Calculated properties

crystal	case	functional	remark	result
1 ML H(fcc)/Ru(0001)	surface Ru atom (bonded to H and 9 Ru, and to N of the adsorbate; level with the adsorbate-free surface's top heavy atom) beside reacted Co(CO)3(NO) (turned into C3HCoNO4 (with H from the slab, on H and Ru)), adsorbed at a surface density of 0.99 × 10¹⁴ per cm²	r2SCAN on r2SCAN+rVV10 geometries	other products may be lower	Bader effective charge of ruthenium in the ground state 0.28 e; Bader charge on core-ionised Ru, counting the hole's positive charge -0.04 e
H12Si108 model of a-Si:H with 10% H	reaction Si-H + H2O → Si-OH + H2 of one molecule with one Si-H bond, at one 1.5 Å bond picked for a low transition state, with the attacked Si bonded to H at 1.50, Si at 2.32, Si at 2.37 and Si at 2.38 Å, and the leaving H to 1 Si	PBE0-D3(BJ) on r2SCAN+rVV10 geometries	a learned potential made the glass	theoretical zone-centre energy gap of the cell prior to the molecule's arrival 2.23 eV; theoretical Eg (supercell, Γ, pre-reaction complex) 2.12 eV; theoretical HOMO–LUMO gap of the transition-state cell at Γ 1.46 eV; theoretical cell bandgap at the Γ point after the reaction 2.24 eV
In-Ga-Zn oxide (amorphous, 1:1:4 metal atomic ratio)	Zn atom (bonded to 4 O; 3.43 Å from the defect) at an O vacancy holding one H (charge +1; as H on metal; the missing O was bonded to 1 Ga and 2 Zn; nearest metals Ga at 1.7 Å, Zn at 1.9 Å, Zn at 2.9 Å, Ga at 3.4 Å and Zn at 3.4 Å)	LAK on r2SCAN geometries	such values missed their lab check; a learned potential made the glass; the sign means little, as η is near 1	⁶⁷Zn quadrupole coupling C_Q (eQV_zz/h) 23.6 MHz
gaseous WH5⁻	triplet, anion of: tungsten pentahydride	r2SCAN-D4//ωB97X-D3(BJ)	the singlet is spin-contaminated, so the true gap is probably about twice this	singlet energy relative to the triplet (without ZPE) 0.20 eV
substrate-free HfO2 film 6 cation layers thick, cut parallel to the (112) plane of the tetragonal P42/nmc crystal	indices based on a 3.6 × 3.6 × 5.2 Å unit cell, bare surfaces, symmetry preserved	one-shot HSE06 on r2SCAN+rVV10 orbitals and geometries	not checked against measurements; keeps its phase only while its symmetry is held; the k-mesh can miss a band edge	EA (bulk band edge, mean of both faces) 0.71 eV
Si dangling bond (three O back bonds) near the SiO2/Si(001) interface (model 2)	2.6 Å into the amorphous SiO2 from interface 1, total charge 0, reaction: Si• + H2O → Si-OH + H	DFT-r2SCAN	one path at one site in one model; not checked against measurements	initial-state energy, EIS, with the lone neutral dangling bond and H2O in the gas phase as the energy zero -0.28 eV; apparent reaction barrier measured from the isolated neutral dangling bond and gaseous H2O 0.71 eV; relative energy of the final state (zero: separated neutral dangling bond and H2O gas molecule) -0.68 eV
gas-phase reaction Ru(EtCp)(dmpd) + HF → Ru(EtCp)F + Hdmpd	dmpd: 2,4-dimethylpentadienyl	r2SCAN-D4//PBE0-D3(BJ)	not checked against measurements; the saddle lies below the separated products; the barrier from the reactants' complex may be much higher	Δ‡H (one step, 298 K, from separated reactants) 42.4 kJ mol⁻¹
chlorine interstitial defect in amorphous In-Ga-Zn oxide of metal composition In:Ga:Zn = 2:3:1	at a site hosting a chloride anion at q = -1, Cl coordinated to two In (2.47 Å, 2.67 Å), EF = EC, ½Cl2 reference	DFT-r2SCAN	a learned potential made the glass; not checked against measurements; one site in one model	ΔEf (charge -1) -0.67 eV
[Co(NH2OH)(OH)(H2O)4]⁺ in aqueous solution	octahedral, quartet, ligand bound by 1 amine N, protonated at O on N; ligand, in any protonation state: hydroxylamine	ωB97M-V/SMD//B3LYP-D4 with no outer waters	-	Wiberg bond index between Co and the amine N of the ligand 0.20; Wiberg bond index (WBI) between Co and the hydroxo ligand 0.29; lowest Co–OH2 Wiberg bond index 0.13; Co–H₂O Wiberg bond order (highest value) 0.14
α-quartz silicon(IV) oxide	Sc incorporated on the Si sublattice, minimum-energy configuration at every charge state	DFT-HSE06	not checked against measurements	change in charged-state formation energy at EF = VBM, q = -1, hydrostatic ΔV/V = -1.5% 73 meV; change in charged-state formation energy at EF = VBM, q = -1, hydrostatic ΔV/V = +1.5% -72 meV; ΔE_form (-2% biaxial strain, (001) plane, q = -1, EF at VBM) 194 meV; ΔE_form (+2% biaxial strain, (001) plane, q = -1, EF at VBM) -203 meV; change in defect formation energy at -1% strain under uniaxial stress along [100] for charge state -1, most favorable orientation, Fermi level at the VBM -3 meV; change in defect formation energy at +1% strain under uniaxial stress along [100] for charge state -1, most favorable orientation, Fermi level at the VBM -85 meV
polar o-Hf0.5Zr0.5O2 with 3.12% of the cations replaced by Sr and 1.56% of the O sites left vacant as compensation	single-domain (001) epitaxial film at -2% in-plane biaxial strain, single Zr16Hf15SrO63 SQS, 1 ∥ long axis, 3 ∥ polarization defined relative to the fluorite phase	DFT-r2SCAN	not checked against measurements	elastic stiffness constant C44 92 GPa; elastic stiffness constant C55 92 GPa; elastic stiffness constant C66 133 GPa
a-InGaO (In:Ga = 1:5)	O atom (neighbours Ga at 1.86 Å (which has 4 O), Ga at 1.90 Å (4 O), In at 2.10 Å (5 O); 2.21 Å from the defect) at an O vacancy holding one H (charge +1; as H on metal; the missing O was bonded to 3 Ga; nearest metals Ga at 1.9 Å, Ga at 2.1 Å, Ga at 2.3 Å, In at 3.0 Å and Ga at 3.4 Å)	LAK on r2SCAN geometries	such values missed their lab check; a learned potential made the glass	C_Q(¹⁷O) 5.31 MHz; asymmetry ηQ of the quadrupole coupling tensor 0.77